TASK predicts that a (110) film of ZrPd2In (about 7 Å thick) has a density of states within about 0.2 eV of the Fermi level of 0.621 states/eV per atom.
LDA predicts that the (10-10) surface of YPtSn [P-62m] (19.3 Å film) has a density of states within about 0.2 eV of the Fermi level of 0.476 states/eV per atom.
PBEsol predicts that intermetallic FeCo$_3$ [#166] has a density of states within about 0.2 eV of the Fermi level of 1.108 states/eV per atom, a mean Fermi velocity of 2.968 10⁵ m/s and a largest spin moment on one atom of 2.261 μB.
SCAN+rVV10 predicts that a (100) slab of hafnium titanium phosphide (HfTi$_3$P$_2$) [#107] (7.2 Å film) has a density of states within about 0.2 eV of the Fermi level of 0.989 states/eV per atom.
mTASK gives a (001) slab of PuSb (plutonium monoantimonide) [#225] (9.2 Å film) a density of states within about 0.2 eV of the Fermi level of 0.983 states/eV per atom, a spin polarisation near the Fermi level of 87.97 % and a largest spin moment on one atom of 5.206 μB.
HSE12 gives a (100) slab of zirconium platinum silicide (Zr$_2$PtSi$_2$) [#71] (5.7 Å film) a density of states within about 0.2 eV of the Fermi level of 0.439 states/eV per atom.
r²SCAN gives a (110) slab of Sc$_3$CP [#63] (13.3 Å film) a density of states within about 0.2 eV of the Fermi level of 0.779 states/eV per atom.
r²SCAN gives a (010) slab of intermetallic CaAu$_3$Sn$_3$ [#11] (9.4 Å film) a density of states within about 0.2 eV of the Fermi level of 0.368 states/eV per atom.
LDA gives intermetallic Ti$_5$CuAl$_4$ [#123] a density of states within about 0.2 eV of the Fermi level of 0.888 states/eV per atom.
r²SCAN gives a (100) slab of intermetallic Nb$_8$Ni [#139] (14.3 Å film) a density of states within about 0.2 eV of the Fermi level of 1.071 states/eV per atom.
BLYP predicts that a (111) slab of copper phosphide (Cu$_2$P) [#225] (9.4 Å film) has a density of states within about 0.2 eV of the Fermi level of 0.541 states/eV per atom.
rev-vdW-DF2 gives a (001) slab of intermetallic Rh$_5$CuAl$_6$ [#71] (12.8 Å film) a density of states within about 0.2 eV of the Fermi level of 0.368 states/eV per atom.
r²SCAN predicts that L12 Fe$_3$Ni has a density of states within about 0.2 eV of the Fermi level of 0.959 states/eV per atom, a mean Fermi velocity of 3.054 10⁵ m/s, a spin polarisation near the Fermi level of -74.20 % and a largest spin moment on one atom of 2.719 μB.
r²SCAN predicts that intermetallic Hf$_4$MoPd$_3$ [#123] has a density of states within about 0.2 eV of the Fermi level of 0.827 states/eV per atom.
PBEsol predicts that a (110) slab of intermetallic Sc$_2$CoGa [#225] (9.0 Å film) (remark: not the ground state) has a density of states within about 0.2 eV of the Fermi level of 0.787 states/eV per atom and a largest spin moment on one atom of 0.000 μB.
PBEsol+SOC gives a (100) slab of intermetallic VPd$_2$ [#71] (4.0 Å film) a density of states within about 0.2 eV of the Fermi level of 1.241 states/eV per atom, a largest spin moment on one atom of 1.309 μB and a largest orbital moment on one atom, in size of 0.045 μB.